Relaxed structures from a DFT study of Co(acac)2 adsorbed on Si-terminated CoSi2(111) precovered with 2.7 N(CH3)2 per nm²

They can include metastable forms and reference structures, such as a clean host or a free molecule. Learned potentials proposed many of the starting structures, and made any amorphous part.

A slab (C18Co49H38N4O4Si96), relaxed in rev-vdW-DF2 with the first 72 atoms held:
209
Lattice="13.1029 0 0 -6.5515 11.3475 0 0 0 30" pbc="T T F"
Si 4.368 0 6
Si 10.919 0 6
Si 1.092 1.891 6
Si 7.643 1.891 6
Si -2.184 3.783 6
Si 4.368 3.783 6
Si 1.092 5.674 6
Si 7.643 5.674 6
Si -2.184 7.565 6
Si 4.368 7.565 6
Si -5.46 9.456 6
Si 1.092 9.456 6
Co 2.184 0 6.772
Co 8.735 0 6.772
Co -1.092 1.891 6.772
Co 5.46 1.891 6.772
Co 2.184 3.783 6.772
Co 8.735 3.783 6.772
Co -1.092 5.674 6.772
Co 5.459 5.674 6.772
Co -4.368 7.565 6.772
Co 2.184 7.565 6.772
Co -1.092 9.456 6.772
Co 5.459 9.456 6.772
Si 0 0 7.544
Si 6.551 0 7.544
Si 3.276 1.891 7.544
Si 9.827 1.891 7.544
Si 0 3.783 7.544
Si 6.551 3.783 7.544
Si -3.276 5.674 7.544
Si 3.276 5.674 7.544
Si 0 7.565 7.544
Si 6.551 7.565 7.544
Si -3.276 9.456 7.544
Si 3.276 9.456 7.544
Si 2.184 0 9.088
Si 8.735 0 9.088
Si -1.092 1.891 9.088
Si 5.46 1.891 9.088
Si 2.184 3.783 9.088
Si 8.735 3.783 9.088
Si -1.092 5.674 9.088
Si 5.459 5.674 9.088
Si -4.368 7.565 9.088
Si 2.184 7.565 9.088
Si -1.092 9.456 9.088
Si 5.459 9.456 9.088
Co 0 0 9.861
Co 6.551 0 9.861
Co 3.276 1.891 9.861
Co 9.827 1.891 9.861
Co 0 3.783 9.861
Co 6.551 3.783 9.861
Co -3.276 5.674 9.861
Co 3.276 5.674 9.861
Co 0 7.565 9.861
Co 6.551 7.565 9.861
Co -3.276 9.456 9.861
Co 3.276 9.456 9.861
Si 4.368 0 10.633
Si 10.919 0 10.633
Si 1.092 1.891 10.633
Si 7.643 1.891 10.633
Si -2.184 3.783 10.633
Si 4.368 3.783 10.633
Si 1.092 5.674 10.633
Si 7.643 5.674 10.633
Si -2.184 7.565 10.633
Si 4.368 7.565 10.633
Si -5.46 9.456 10.633
Si 1.092 9.456 10.633
Si 13.097 0.001 12.177
Si 3.265 1.863 12.195
Si 9.807 1.895 12.178
Si -0.008 3.745 12.185
Si 6.552 3.791 12.171
Si -3.246 5.674 12.187
Si 3.289 5.662 12.172
Si -0.001 7.557 12.168
Si 6.568 7.594 12.177
Si -3.255 9.481 12.194
Si 3.263 9.478 12.181
Si -0.028 11.345 12.18
Co 10.922 0.022 12.949
Co 7.605 1.894 12.941
Co 4.378 3.755 12.942
Co 1.086 5.652 12.9
Co 7.663 5.687 12.903
Co 4.371 7.585 12.904
Co 1.061 9.454 12.934
Co 4.373 0.01 13.039
Co 1.078 1.859 12.989
Co 10.921 3.758 12.965
Co -2.161 7.582 12.956
Co -5.441 9.489 12.959
Si 5.464 5.685 13.631
Si 2.186 7.551 13.637
Si 8.716 0.003 13.652
Si 2.191 3.768 13.66
Si 8.724 3.787 13.687
Si -1.094 5.662 13.693
Si -4.355 7.575 13.67
Si 5.464 9.471 13.689
Si 2.197 0.006 13.818
Si 5.454 1.903 13.8
Si 12.004 1.884 13.795
Si -1.091 9.459 13.798
Si 7.6 1.879 15.224
Si 1.088 5.638 15.172
Si 7.639 5.686 15.197
Si 4.367 7.59 15.208
Si 1.094 9.403 15.223
Si 4.339 11.346 15.246
Si 1.043 1.86 15.301
Si 10.883 3.736 15.274
Si 4.436 3.795 15.252
Si -2.144 7.557 15.259
Si -5.459 9.489 15.262
Si 4.437 0.011 15.352
Co 2.197 3.782 15.937
Co 5.45 5.726 15.886
Co 2.166 7.521 15.916
Co 2.169 11.322 15.922
Co 8.671 3.756 15.986
Co -1.118 5.646 16
Co -4.377 7.579 15.953
Co 5.479 9.461 15.999
Co 2.254 0.026 16.229
Co 12.003 1.856 16.221
Co 5.516 1.969 16.246
Co -1.049 9.454 16.222
Si 3.297 2.009 16.591
Si 0.05 3.835 16.611
Si 3.288 5.676 16.624
Si 9.763 5.664 16.592
Si -3.279 9.394 16.574
Si 3.278 9.405 16.578
Si 9.717 1.872 16.653
Si 0.066 7.434 16.7
Si 6.524 7.509 16.745
Si 0.079 11.344 16.71
Si 6.539 11.29 16.733
Si 6.517 4.009 16.833
N 6.092 1.01 18.12
N 10.826 1.833 18.097
N -0.45 8.504 18.087
N -5.399 11.325 18.139
H 1.416 9.502 18.337
H 4.228 0.037 18.401
H 7.965 1.977 18.373
H 1.061 2.083 18.391
H -2.236 3.935 18.355
O 3.867 5.813 18.359
H -2.293 7.501 18.368
H 7.706 9.212 18.427
H 4.229 11.067 18.351
Co 5.878 5.738 18.454
H 1.145 5.847 18.626
O 7.698 5.773 18.93
C 0.587 9.105 18.937
C 4.959 0.627 18.97
C 10.819 0.638 18.95
C 1.262 1.176 18.977
C 7.108 1.64 18.971
C 10.906 3.019 18.957
C -1.525 8.019 18.954
C -5.279 10.14 18.999
H 1.859 4.39 19.316
H 2.274 1.246 19.409
H 4.475 1.539 19.36
C 3.116 6.104 19.434
H 6.679 2.518 19.472
H -1.249 3.01 19.524
C 1.767 5.478 19.465
H -1.996 8.867 19.484
H 0.153 9.922 19.535
H -4.288 10.131 19.49
H 11.725 0.62 19.577
H 9.939 0.653 19.622
H -2.926 5.685 19.565
H 0.998 8.351 19.633
H 7.463 0.922 19.736
H 10.063 3.028 19.675
H -1.118 7.318 19.708
H 5.306 0.027 19.834
H 0.543 1.127 19.816
O 5.789 7.333 19.77
H 7.046 10.161 19.783
O 5.372 4.505 19.934
C 8.114 5.461 20.106
H 1.252 5.691 20.411
C 9.513 5.926 20.406
C 3.534 6.957 20.422
H -3.6 7.024 20.509
C 4.797 7.628 20.481
H 4.641 9.709 20.946
C 6.087 4.315 20.97
C 7.406 4.777 21.107
H 2.818 7.169 21.217
H 9.907 5.484 21.33
C 4.946 8.777 21.45
H 5.269 2.486 21.736
H 5.997 8.879 21.752
H 7.926 4.583 22.044
C 5.441 3.519 22.078
H 4.455 3.951 22.309
H 4.308 8.652 22.335
H 6.055 3.494 22.987

A slab (C18Co49H38N4O4Si96, net moment 1 μB), relaxed in rev-vdW-DF2 with the first 72 atoms held:
209
Lattice="13.1029 0 0 -6.5515 11.3475 0 0 0 35" pbc="T T F"
Si 4.368 0 6
Si 10.919 0 6
Si 1.092 1.891 6
Si 7.643 1.891 6
Si -2.184 3.783 6
Si 4.368 3.783 6
Si 1.092 5.674 6
Si 7.643 5.674 6
Si -2.184 7.565 6
Si 4.368 7.565 6
Si -5.46 9.456 6
Si 1.092 9.456 6
Co 2.184 0 6.772
Co 8.735 0 6.772
Co -1.092 1.891 6.772
Co 5.46 1.891 6.772
Co 2.184 3.783 6.772
Co 8.735 3.783 6.772
Co -1.092 5.674 6.772
Co 5.459 5.674 6.772
Co -4.368 7.565 6.772
Co 2.184 7.565 6.772
Co -1.092 9.456 6.772
Co 5.459 9.456 6.772
Si 0 0 7.544
Si 6.551 0 7.544
Si 3.276 1.891 7.544
Si 9.827 1.891 7.544
Si 0 3.783 7.544
Si 6.551 3.783 7.544
Si -3.276 5.674 7.544
Si 3.276 5.674 7.544
Si 0 7.565 7.544
Si 6.551 7.565 7.544
Si -3.276 9.456 7.544
Si 3.276 9.456 7.544
Si 2.184 0 9.088
Si 8.735 0 9.088
Si -1.092 1.891 9.088
Si 5.46 1.891 9.088
Si 2.184 3.783 9.088
Si 8.735 3.783 9.088
Si -1.092 5.674 9.088
Si 5.459 5.674 9.088
Si -4.368 7.565 9.088
Si 2.184 7.565 9.088
Si -1.092 9.456 9.088
Si 5.459 9.456 9.088
Co 0 0 9.861
Co 6.551 0 9.861
Co 3.276 1.891 9.861
Co 9.827 1.891 9.861
Co 0 3.783 9.861
Co 6.551 3.783 9.861
Co -3.276 5.674 9.861
Co 3.276 5.674 9.861
Co 0 7.565 9.861
Co 6.551 7.565 9.861
Co -3.276 9.456 9.861
Co 3.276 9.456 9.861
Si 4.368 0 10.633
Si 10.919 0 10.633
Si 1.092 1.891 10.633
Si 7.643 1.891 10.633
Si -2.184 3.783 10.633
Si 4.368 3.783 10.633
Si 1.092 5.674 10.633
Si 7.643 5.674 10.633
Si -2.184 7.565 10.633
Si 4.368 7.565 10.633
Si -5.46 9.456 10.633
Si 1.092 9.456 10.633
Si 6.528 0.001 12.18
Si 3.287 1.877 12.187
Si 9.843 1.874 12.182
Si 0.021 3.752 12.176
Si 6.559 3.796 12.173
Si -3.255 5.689 12.182
Si 3.289 5.695 12.183
Si 0 7.556 12.177
Si 6.553 7.598 12.188
Si -3.295 9.47 12.19
Si 3.252 9.451 12.176
Si 6.553 11.342 12.176
Co 7.643 1.899 12.906
Co -2.171 3.775 12.928
Co 4.376 3.794 12.911
Co 1.099 5.659 12.922
Co 7.654 5.689 12.917
Co 4.378 11.316 12.941
Co 1.118 1.851 12.973
Co -2.169 7.594 12.954
Co 4.374 7.594 12.967
Co -5.473 9.488 13
Co 1.054 9.451 12.953
Co -2.196 11.333 12.997
Si 8.724 -0.001 13.654
Si -1.083 1.878 13.68
Si 5.462 1.901 13.693
Si 2.193 3.777 13.681
Si 8.747 3.791 13.679
Si -1.081 5.665 13.668
Si 5.465 5.688 13.69
Si -4.369 7.577 13.682
Si 2.176 7.563 13.686
Si -1.106 9.466 13.803
Si 5.458 9.463 13.806
Si -4.352 11.338 13.834
Si 7.662 1.935 15.191
Si -2.169 3.764 15.25
Si 4.388 3.794 15.206
Si 1.068 5.646 15.236
Si 7.645 5.665 15.212
Si 4.339 11.332 15.238
Si 4.391 0.014 15.309
Si 1.118 1.858 15.292
Si -2.154 7.586 15.252
Si 4.355 7.6 15.275
Si 1.023 9.475 15.251
Si 7.596 9.498 15.318
Co 8.714 0.003 15.93
Co -1.127 5.669 15.943
Co -1.076 1.87 15.96
Co 5.498 1.91 15.997
Co 2.174 3.778 15.967
Co 8.735 3.798 15.985
Co 5.45 5.685 15.991
Co 2.157 7.573 15.97
Co 8.732 7.567 15.964
Co 5.458 9.485 16.236
Co -1.084 9.469 16.251
Co -4.302 11.339 16.259
Si 9.815 1.893 16.579
Si 3.351 1.992 16.641
Si 3.263 5.658 16.605
Si 0.003 7.481 16.646
Si 6.595 7.501 16.623
Si -3.278 9.356 16.622
Si 6.557 3.81 16.685
Si 9.8 5.684 16.665
Si 3.172 9.465 16.659
Si -0.018 0.065 16.76
Si 6.637 0.123 16.755
Si 0.003 3.769 16.793
N 1.169 0.011 18.146
N 4.273 9.485 18.101
N -0.507 10.42 18.118
H 4.221 0.122 18.397
H 10.761 0.249 18.37
H 4.31 7.374 18.366
H 7.588 9.247 18.395
H 1.307 9.341 18.379
H 1.219 2.117 18.469
N -0.188 4.089 18.513
H 11.137 2.986 18.681
H 1.585 5.206 18.702
C 1.318 1.18 19.026
C 4.358 8.293 18.96
C 0.463 9.716 18.971
C -5.285 10.148 18.977
C 4.263 10.677 18.965
C -1.581 10.928 18.986
H 7.507 1.606 19.278
C -1.378 3.717 19.254
C 0.665 4.988 19.262
H 8.962 2.607 19.418
H -4.27 10.056 19.393
H 2.307 1.157 19.516
H -2.022 4.593 19.468
H 0.154 5.948 19.48
H 5.307 8.301 19.522
H -0.027 8.854 19.455
H -2.063 10.079 19.5
H 5.69 3.11 19.58
H 3.389 10.648 19.64
H 5.172 10.699 19.586
H 5.386 0.265 19.75
H 3.521 8.29 19.684
H 0.541 1.159 19.813
H 3.837 4.575 19.755
H 7.114 10.211 19.826
H 0.843 10.396 19.754
C 8.171 2.103 19.998
H -1.101 3.261 20.224
H 0.944 4.529 20.23
C 6.156 3.541 20.468
H 8.656 1.361 20.65
C 7.441 3.12 20.827
C 4.074 4.924 20.769
H 3.976 6.018 20.818
C 5.458 4.514 21.19
H 3.336 4.503 21.472
O 8.097 3.569 21.842
O 5.91 5.105 22.244
Co 7.55 4.854 23.036
O 9.208 4.631 23.792
O 7 6.126 24.24
H -1.345 5.032 24.29
C 9.693 5.268 24.8
C -2 4.891 25.163
C 7.684 6.616 25.215
H -1.96 3.823 25.425
H 6.581 8.445 25.375
C 8.996 6.241 25.526
H -1.617 5.483 26.002
C 6.961 7.651 26.033
H -3.61 6.723 26.366
H 6.087 7.19 26.517
H 7.605 8.091 26.803
